First-principles data

Q: What does PBE give for monoclinic KRbY2Cd2As4 (Cm) (biaxially strained by +1.5% in the (001) plane)?
A: The average electron effective mass is 0.35 m₀.